Computed values

crystal	system	theory	remark	energy of the crystal that it was cut from relative to the bulk monoclinic (P21/c) phase [meV per cation]
a free-standing (111) film of 5 cation layers cut from cubic P-43m ZrO2	bare, held to its symmetry	LDA on r²SCAN+rVV10 geometries	not checked against measurements	65.1
vacuum-separated HfO2 (001) slab containing 3 cation planes and constructed from the non-centrosymmetric orthorhombic structure (space group Pca2_1)	polar axis along c, 1×2 supercell, 1 O²⁻ transferred from the negative to the positive surface per 52 Å²	r²SCAN+rVV10	not checked against measurements	44.8
a free-standing (111) film of 5 cation layers cut from polar orthorhombic (Pca21) Hf0.5Zr0.5O2	polar axis c, Hf and Zr in alternate planes, 1×2 cell, with 1 × (OH⁻ added on the positive face and H⁺ added on the negative face) per 91 Å² cell	LDA on r²SCAN+rVV10 geometries	not checked against measurements	43.3